{"formula": "CaMgCd4Sb4", "sg": "P-3m1, #164", "xc": "r2SCAN+rVV10", "mass per unit volume [g/cm3]": 6.07, "decomposition energy ΔEd (compound minus competing phases) [meV per atom]": 20, "crystal binding energy relative to isolated atoms [eV per atom]": 2.43, "DOS at EF [per eV per atom]": 0.07}
{"formula": "KHf3Bi5", "sg": "P6/mmm, #191", "case": "no spin", "xc": "r2SCAN+rVV10", "mass per unit volume [g/cm3]": 9.40, "crystal binding energy relative to isolated atoms [eV per atom]": 4.02, "DOS at EF [per eV per atom]": 0.486}
{"formula": "KCrTe2", "sg": "R-3m, #166", "xc": "r2SCAN meta-GGA", "mass per unit volume [g/cm3]": 4.85, "decomposition energy ΔEd (compound minus competing phases) [meV per atom]": -38, "crystal binding energy relative to isolated atoms [eV per atom]": 3.03}
{"formula": "SrB6O10", "sg": "Cc, #9", "xc": "r2SCAN+rVV10", "mass per unit volume [g/cm3]": 2.32, "crystal binding energy relative to isolated atoms [eV per atom]": 6.70}
{"formula": "CaMgPt2", "sg": "P4/mmm, #123", "xc": "r2SCAN meta-GGA", "mass per unit volume [g/cm3]": 10.45, "decomposition energy ΔEd (compound minus competing phases) [meV per atom]": 144, "crystal binding energy relative to isolated atoms [eV per atom]": 4.60, "DOS at EF [per eV per atom]": 0.23}
{"formula": "SrIrN", "sg": "P4/mmm, #123", "xc": "rev-vdW-DF2", "mass per unit volume [g/cm3]": 8.65, "decomposition energy ΔEd (compound minus competing phases) [meV per atom]": -110, "DOS at EF [per eV per atom]": 0.27}
{"formula": "LiSr2CuAs2", "sg": "Pmmn", "xc": "r2SCAN+rVV10", "mass per unit volume [g/cm3]": 4.83, "decomposition energy ΔEd (compound minus competing phases) [meV per atom]": 15, "crystal binding energy relative to isolated atoms [eV per atom]": 3.69}
{"formula": "V2O5", "sg": "P4/nmm, #129", "lab value": "V2O5 (orthorhombic, Pmmn): density = 3.35 g/cm³ (theoretical density), cohesive energy = 3802 kJ/mol, or 5.629 eV per atom (atomization energy at 0 K)", "xc": "r2SCAN+rVV10", "mass per unit volume [g/cm3]": 3.44, "crystal binding energy relative to isolated atoms [eV per atom]": 5.95}
{"formula": "TiTcCo", "sg": "Ima2", "xc": "r2SCAN meta-GGA", "mass per unit volume [g/cm3]": 8.43, "crystal binding energy relative to isolated atoms [eV per atom]": 5.41, "DOS at EF [per eV per atom]": 0.876}
{"formula": "LiMgPtSi", "sg": "F-43m", "xc": "r2SCAN meta-GGA", "mass per unit volume [g/cm3]": 7.51, "decomposition energy ΔEd (compound minus competing phases) [meV per atom]": 13, "crystal binding energy relative to isolated atoms [eV per atom]": 4.08, "DOS at EF [per eV per atom]": 0.28}
{"formula": "UVO5", "sg": "Pbcm, #57", "lab value": "density = 6.71 g/cm³ (single crystal, X-ray diffraction)", "xc": "r2SCAN+rVV10", "mass per unit volume [g/cm3]": 6.72, "crystal binding energy relative to isolated atoms [eV per atom]": 6.63, "DOS at EF [per eV per atom]": 0.29}
{"formula": "Sr4NiAu", "sg": "Pmc21, #26", "xc": "r2SCAN meta-GGA", "mass per unit volume [g/cm3]": 5.04, "decomposition energy ΔEd (compound minus competing phases) [meV per atom]": 126, "crystal binding energy relative to isolated atoms [eV per atom]": 2.73, "DOS at EF [per eV per atom]": 0.79}